Task: estimate the LAK on r2SCAN geometries result for a Zn atom (bonded to 3 O and 1 H; to 4 O without the defect; 1.96 Å from the defect) at an O vacancy holding one H (charge -1; as H on metal; the missing O was bonded to 1 In, 1 Ga and 1 Zn; nearest metals Ga at 1.8 Å, Zn at 2.1 Å, In at 2.6 Å, Zn at 3.0 Å and Ga at 3.2 Å) in amorphous In-Ga-Zn oxide (In:Ga:Zn = 1:2:1) (remark: such values missed their lab check; a learned potential made the glass; it may ionize in a larger cell; metals trap two of the electrons, and in HSE06 such forms are almost never as stable as charge +1).
Answer: ⁶⁷Zn NQCC (C_Q) 33.7 MHz

Q: What does DFT-r2SCAN give for a Zn atom (bonded to 5 O; 2.94 Å from the defect) at an O vacancy (charge 0; the missing O was bonded to 4 Zn; nearest metals Zn at 1.5 Å, Zn at 1.6 Å, Zn at 1.7 Å, Zn at 2.9 Å and Zn at 3.2 Å) in amorphous InGaZnO_x (In/Ga/Zn molar ratio 5/1/6) (remark: such values missed their lab check; a learned potential made the glass; the sign means little, as η is near 1)?
A: The ⁶⁷Zn NQCC (C_Q) is -24.1 MHz and the electric field gradient asymmetry parameter is 0.97.

Q: What does HSE06 on r2SCAN geometries give for a Zn atom (bonded to 4 O; 2.57 Å from the defect) at an O vacancy (charge +2; the missing O was bonded to 2 In and 2 Zn; nearest metals In at 2.0 Å, In at 2.2 Å, Zn at 2.6 Å, Zn at 2.9 Å and Zn at 3.1 Å) in amorphous InGaZnO_x (In/Ga/Zn molar ratio 3/1/1) (remark: such values missed their lab check; a learned potential made the glass; includes a lasting rearrangement of the glass)?
A: The ⁶⁷Zn NQCC (C_Q) is 28.1 MHz.

Q: What does DFT-r2SCAN give for a Zn atom (bonded to 4 O; 2.91 Å from the defect) at an O vacancy holding one H (charge +1; as H on metal; the missing O was bonded to 2 In and 2 Zn; nearest metals Zn at 2.0 Å, In at 2.3 Å, In at 2.3 Å, Zn at 3.0 Å and Zn at 3.1 Å) in amorphous InGaZnO_x (In/Ga/Zn molar ratio 2/1/3) (remark: such values missed their lab check; a learned potential made the glass)?
A: The ⁶⁷Zn NQCC (C_Q) is 18.6 MHz and the electric field gradient asymmetry parameter is 0.37.

Q: What does LAK on r2SCAN geometries give for a Zn atom (bonded to 4 O; 2.37 Å from the defect) at interstitial H (charge +1; as a hydroxyl; nearest metals Zn at 2.4 Å, Zn at 2.4 Å, Zn at 2.6 Å, Zn at 2.6 Å and In at 2.7 Å) in amorphous In-Zn oxide (In:Zn = 1:5) (remark: such values missed their lab check; a learned potential made the glass)?
A: The ⁶⁷Zn NQCC (C_Q) is 24.7 MHz.

Q: What does HSE06 on r2SCAN geometries give for a Zn atom (neighbours O at 1.89, 1.92, 1.98 and 2.06 Å; nearest metal Zn at 3.00 Å; 2.43 Å from the defect) at interstitial H (charge +1; as a hydroxyl; nearest metals Ga at 2.3 Å, Zn at 2.4 Å, Ga at 2.4 Å, Ga at 2.6 Å and Zn at 2.7 Å) in amorphous Ga-Zn-O with Ga:Zn = 1:2 (remark: such values missed their lab check; a learned potential made the glass)?
A: The ⁶⁷Zn NQCC (C_Q) is 22.0 MHz and the electric field gradient asymmetry parameter is 0.82.

Q: What does DFT-r2SCAN give for a Zn atom (bonded to 4 O at 1.96 to 2.00 Å) (the higher in coupling of 2 such) in amorphous In-Zn-O with In:Zn = 1:1 (melt-quench model no. 6, without defects) (remark: such values missed their lab check; a learned potential made the glass)?
A: The ⁶⁷Zn NQCC (C_Q) is 21.5 MHz and the electric field gradient asymmetry parameter is 0.70.

Q: What does DFT-r2SCAN give for a Zn atom (bonded to 4 O; 2.99 Å from the defect) at an O vacancy (charge 0; the missing O was bonded to 2 Ga and 1 Zn; nearest metals Zn at 1.5 Å, Ga at 1.6 Å, Ga at 2.5 Å, Zn at 3.0 Å and Ga at 3.3 Å) in amorphous Ga-Zn-O with Ga:Zn = 1:1 (remark: such values missed their lab check; a learned potential made the glass)?
A: The ⁶⁷Zn NQCC (C_Q) is 39.0 MHz and the electric field gradient asymmetry parameter is 0.55.

Q: What does HSE06 on r2SCAN geometries give for a Zn atom (bonded to 5 O at 1.97 to 2.44 Å) in amorphous Ga-Zn-O with Ga:Zn = 1:5 (melt-quench model no. 7, without defects) (remark: such values missed their lab check; a learned potential made the glass)?
A: The ⁶⁷Zn NQCC (C_Q) is 6.1 MHz.

Task: estimate the DFT-r2SCAN result for a Zn atom (bonded to 4 O; 3.87 Å from the defect) at an O vacancy holding two H (charge 0; as two H on metals; the missing O was bonded to 1 Ga and 2 Zn; nearest metals Ga at 1.9 Å, Zn at 1.9 Å, Zn at 2.1 Å, Zn at 3.1 Å and Ga at 3.3 Å) in amorphous InGaZnO_x (In/Ga/Zn molar ratio 1/1/2) (remark: such values missed their lab check; a learned potential made the glass).
Answer: ⁶⁷Zn NQCC (C_Q) -30.2 MHz and electric field gradient asymmetry parameter 0.46

Task: estimate the LAK on r2SCAN geometries result for a Zn atom (neighbours O at 1.86, 1.87 and 1.94 Å; nearest metal Zn at 3.03 Å; 2.13 Å from the defect) at an O vacancy (charge +2; the missing O was bonded to 1 In and 3 Zn; nearest metals Zn at 2.1 Å, Zn at 2.1 Å, In at 2.5 Å, Zn at 2.8 Å and In at 3.3 Å) in amorphous In-Zn-O with In:Zn = 1:3 (remark: such values missed their lab check; a learned potential made the glass).
Answer: ⁶⁷Zn NQCC (C_Q) 53.5 MHz and electric field gradient asymmetry parameter 0.41

Q: What does LAK on r2SCAN geometries give for a Zn atom (bonded to 4 O; 3.14 Å from the defect) at interstitial H (charge -1; as H on metal; nearest metals Ga at 1.5 Å, Ga at 2.6 Å, Ga at 2.8 Å, Ga at 3.1 Å and Zn at 3.1 Å) in amorphous Ga-Zn oxide (Ga:Zn = 2:1) (remark: such values missed their lab check; a learned potential made the glass; usually not the lowest form at this charge; includes a lasting rearrangement of the glass; the sign means little, as η is near 1)?
A: The ⁶⁷Zn NQCC (C_Q) is -16.0 MHz.

Q: What does HSE06 on r2SCAN geometries give for a Zn atom (bonded to 4 O; 2.13 Å from the defect) at an O vacancy (charge +2; the missing O was bonded to 5 Zn; nearest metals Zn at 2.0 Å, Zn at 2.1 Å, Zn at 2.1 Å, Zn at 2.5 Å and Zn at 2.5 Å) in amorphous In-Zn-O with In:Zn = 1:2 (remark: such values missed their lab check; a learned potential made the glass; includes a lasting rearrangement of the glass)?
A: The ⁶⁷Zn NQCC (C_Q) is 29.3 MHz.

Q: What does HSE06 on r2SCAN geometries give for a Zn atom (bonded to 4 O at 1.93 to 2.09 Å) in amorphous In-Ga-Zn oxide (In:Ga:Zn = 1:3:6) (defect-free, quenched sample 5) (remark: such values missed their lab check; a learned potential made the glass)?
A: The ⁶⁷Zn NQCC (C_Q) is 14.2 MHz.

Q: What does HSE06 on r2SCAN geometries give for a Zn atom (bonded to 4 O at 1.87 to 2.15 Å) in amorphous InGaZnO_x (In/Ga/Zn molar ratio 2/3/1) (melt-quench model no. 8, without defects) (remark: such values missed their lab check; a learned potential made the glass)?
A: The ⁶⁷Zn NQCC (C_Q) is 34.9 MHz.

Q: What does LAK on r2SCAN geometries give for a Zn atom (neighbours O at 1.97, 1.99, 2.27 and 2.29 Å; H at 1.64 Å; nearest metal Ga at 2.87 Å; 1.64 Å from the defect) at interstitial H (charge -1; as H on metal; nearest metals Zn at 1.6 Å, Zn at 1.7 Å, In at 2.9 Å, In at 2.9 Å and Zn at 3.0 Å) in amorphous In-Ga-Zn oxide (In:Ga:Zn = 1:1:4) (remark: such values missed their lab check; a learned potential made the glass; usually not the lowest form at this charge; the sign means little, as η is near 1)?
A: The ⁶⁷Zn NQCC (C_Q) is -21.2 MHz and the electric field gradient asymmetry parameter is 0.99.

Task: estimate the DFT-r2SCAN result for a Zn atom (bonded to 3 O; to 4 O without the defect; 1.77 Å from the defect) at an O vacancy (charge 0; the missing O was bonded to 1 In and 2 Zn; nearest metals Zn at 1.8 Å, In at 1.8 Å, Zn at 1.8 Å, In at 3.4 Å and In at 3.4 Å) in amorphous InGaZnO_x (In/Ga/Zn molar ratio 1/3/2) (remark: such values missed their lab check; a learned potential made the glass).
Answer: ⁶⁷Zn NQCC (C_Q) -15.2 MHz and electric field gradient asymmetry parameter 0.46

Q: What does HSE06 on r2SCAN geometries give for a Zn atom (bonded to 4 O; 3.40 Å from the defect) at an O vacancy with one H 2.2 Å away (charge -1; as H on metal; the missing O was bonded to 1 In, 1 Ga and 2 Zn; the metals nearest to the vacant site are Zn at 1.4 Å, Ga at 1.5 Å, Zn at 2.0 Å, In at 2.4 Å and Zn at 3.4 Å) in amorphous InGaZnO_x (In/Ga/Zn molar ratio 4/2/3) (remark: such values missed their lab check; a learned potential made the glass; it may ionize in a larger cell; metals trap two of the electrons, and in HSE06 such forms are almost never as stable as charge +1)?
A: The ⁶⁷Zn NQCC (C_Q) is 8.2 MHz.

Q: What does DFT-r2SCAN give for a Zn atom (bonded to 4 O; 2.88 Å from the defect) at an O vacancy holding one H (charge -1; as H on metal; the missing O was bonded to 2 In, 1 Ga and 1 Zn; nearest metals Ga at 1.6 Å, In at 2.1 Å, In at 2.2 Å, Zn at 2.9 Å and Zn at 3.0 Å) in amorphous InGaZnO_x (In/Ga/Zn molar ratio 3/2/1) (remark: such values missed their lab check; a learned potential made the glass; it may ionize in a larger cell; metals trap two of the electrons, and in HSE06 such forms are almost never as stable as charge +1)?
A: The ⁶⁷Zn NQCC (C_Q) is -15.2 MHz and the electric field gradient asymmetry parameter is 0.60.